a-InGaZnO₄ (low density, 4.75 g/cc), Zn atom (bonded to 4 O; 3.31 Å from the defect) at interstitial H (charge -1; as H on metal; nearest metals Ga at 1.6 Å, In at 2.3 Å, Zn at 2.7 Å, Ga at 3.0 Å and Ga at 3.0 Å); HSE06 on r2SCAN geometries (remark: such values missed their lab check; a learned potential made the glass; usually not the lowest form at this charge; includes a lasting rearrangement of the glass; the sign means little, as η is near 1); electric quadrupole interaction constant C_Q(⁶⁷Zn): -13.6 MHz